Calculated properties

Calculations on a thin (100)-oriented layer of Mo2CoB2 (about 11 Å thick, with Fe for the outermost Co) with DFT-PBEsol yield a nearest-neighbor distance averaged over all atoms of 2.060 Å, a thickness d from the bottommost to the topmost atom of 9.653 Å and a distance from a substituted site to the nearest host atom in the film of 2.124 Å. Calculations on the (010) surface of FrRbO4 [C2/m] (6.4 Å film) with MS0 (remark: doubtful: it includes the strain energy of another functional's geometry) yield a γ_surf of 0.25 J/m2. Calculations on substitutional lead on the indium site (site 3 of 6) in In3N2P [P3m1, no. 156] (1 in 18) with DFT-HSE06 yield a density of electronic states g(E) within roughly 0.4 eV on either side of the Fermi level of 0.069 states/eV per atom. With DFT-PBEsol, we obtain for substitutional selenium on the oxygen site (next to 5 Li and 1 U) in Li4UO5 [I4/m, no. 87] (1 in 20) a calculated largest E_g near the Fermi energy of 1.524 eV and a calculated gap between the highest occupied and lowest unoccupied levels of 1.524 eV. With DFT-r2SCAN, we obtain for MnCo2Al3 [P4/mmm, no. 123] (remark: doubtful) a K_0 of 125 GPa. With SCAN+rVV10, we obtain for the (11-20) surface of AlBN2 [R3m, no. 160] (5.7 Å film) an electron affinity (EA) of 2.43 eV. Calculations on TiVAs [P4/nmm, no. 129] with DFT-PBEsol (remark: without LO-TO splitting) yield a highest Γ-point phonon frequency of 316 cm-1. With DFT (LDA), we obtain for substitutional strontium on the potassium site in KHS [R3m, no. 160] (1 in 12) (remark: doubtful: it includes the strain energy of another functional's geometry) a substitutional energy of 0.10 eV. With OFR2, we obtain for ZrNbMo2Cr4C4 [I4mm, no. 107] (remark: doubtful: it includes the strain energy of another functional's geometry) a ΔH_mix relative to NbMoCr2C2 (P4mm) and ZrMoCr2C2 (P4mm) of -0.751 meV atom⁻¹. With DFT-PBEsol, we obtain for the (1 0 0) surface of MgIn2Ga2 [P4/mbm, no. 127] (3.6 Å film) a density of electronic states g(E) within roughly 0.2 eV on either side of the Fermi level of 0.640 states/eV per atom. Calculations on Cs2PbBrI3 [Immm, no. 71] with DFT-PBEsol yield an electron band mass of 0.19 mₑ. With PBE0, we obtain for SnPbSi8Ge8C2 [P1, no. 1] (remark: doubtful) a calculated energy band gap of 0.63 eV. Calculations on Al2B3As3Sb2 [C2, no. 5] with r²SCAN+D3(BJ)-ATM+SOC yield a density of electronic states g(E) within roughly 0.4 eV on either side of the Fermi level of 0.073 states/eV per atom. With MS-B86bl, we obtain for substitutional phosphorus on the carbon site (site 1 of 3) in Ta4Nb2C3 [P3m1, no. 156] (1 in 12) a density of electronic states g(E) within roughly 0.4 eV on either side of the Fermi level of 0.355 states/eV per atom. Calculations on substitutional phosphorus on the sulfur site (site 1 of 4) in Li2CoGeS4 [Pc, no. 7] (1 in 16) with r²SCAN+rVV10 (remark: doubtful: it includes the strain energy of another functional's geometry) yield a substitutional energy of 2.49 eV. With r²SCAN+D3(BJ), we obtain for substitutional bismuth on the cadmium site (site 2 of 3) in CdO [R3m, no. 160] (1 in 21) a calculated largest E_g near the Fermi energy of 0.739 eV and a calculated gap between the highest occupied and lowest unoccupied levels of 0.000 eV. Experimentally, undoped CdO (Fm-3m) has an optical gap of 2.5 eV (direct). Calculations on Y5Ga2Ge2 [Cm, no. 8] with MACE-MPA-0 (machine-learned potential) yield a formation energy of -0.74 eV/atom. With HSE06+D3, we obtain for AuHS [Aem2, no. 39] an atomic volume of 18.6 Å3/atom. With HSE12, we obtain for substitutional selenium on the chlorine site (next to 1 V) in K2VCl3F [Immm, no. 71] (1 in 15) (remark: not the ground state) a calculated largest E_g near the Fermi energy of 2.659 eV, a calculated gap between the highest occupied and lowest unoccupied levels of 2.659 eV, a net μ_spin per cell of 14 Bohr magnetons and a largest atomic spin magnetic moment of 2.405 Bohr magnetons. With DFT-HSE06, we obtain for Zn2SSe [Pmn21, no. 31] an atomic volume of 21.5 Å3/atom. With HSE06+D3, we obtain for In2GaTeSe2 [Cm, no. 8] an atomic volume of 30.8 Å3/atom. Calculations on AuSn4Sb5 [Fmmm, no. 69] with HSE03 yield a calculated energy band gap of 0.00 eV. Calculations on substitutional zinc on the magnesium site in MgScCo4B4 [P4/mmm, no. 123] (1 in 4) with PET-MAD-S 1.6 (machine-learned potential) yield a substitutional energy of 1.08 eV. Calculations on Ga2Se3S2 [Cm] with PET-MAD-S 1.6 (machine-learned potential) yield a formation energy of -0.49 eV/atom. With HSE06@PBE, we obtain for a neutral tellurium monovacancy (site 3 of 5) in a sheet of Bi2Sb2STe5 (20-atom cell) a calculated largest E_g near the Fermi energy of 0.680 eV and a calculated gap between the highest occupied and lowest unoccupied levels of 0.680 eV. With DFT-HSE06, we obtain for the (110) surface of SrCa5Mg4 [P4/mmm] (8.4 Å film) (remark: doubtful: it includes the strain energy of another functional's geometry) a γ_surf of 0.53 J/m2. With DFT-PBEsol, we obtain for Y2Ir3Ga [P63/mmc, no. 194] a density of electronic states g(E) within roughly 0.4 eV on either side of the Fermi level of 0.630 states/eV per atom. With DFT-r2SCAN, we obtain for LiHg11Se6Te6 [Cm] (close pair) an energy of the pair relative to the two isolated defects of 0.340 eV. Calculations on the (11-20) surface of CaAu2AgAl2 [P-3m1, no. 164] (4.4 Å film) with DFT-HSE06 yield a WF of 3.96 eV. With SCAN+rVV10, we obtain for Ni substituting for Al in YScPt4Al2 [P-6m2] (1 in 8) a density of electronic states g(E) within roughly 0.4 eV on either side of the Fermi level of 0.494 states/eV per atom. With DFT-PBEsol, we obtain for Zn substituting for Li (4-fold site) in K2Li3I5 [C2/m] (1 in 9) a substitutional energy of 3.05 eV. With DFT-PBEsol, we obtain for PdCu2Au2 [C2/m] a density of electronic states g(E) within roughly 0.4 eV on either side of the Fermi level of 0.338 states/eV per atom and a ΔH_mix relative to PdCu4 (I4/m) and PdAu4 (I4/m) of -10.77 meV atom⁻¹.